Computed values

orthorhombic Fe3 Ni2 Pt1 (Cmmm)
functional: SevenNet-0 (machine-learned potential)
E_f: -0.08 eV per atom

hexagonal Mo2 Se2 Te4 Ti1 (P-6m2)
functional: r²SCAN+rVV10
E_f: -0.58 eV per atom

tetragonal Bi2 Ga3 P1 (P4/mmm)
functional: MS-PBEl
E_f: 0.18 eV per atom

tetragonal C1 Ir2 Ni4 Sn2 (P4/mmm)
functional: DFT (PBEsol)
E_f: -0.08 eV per atom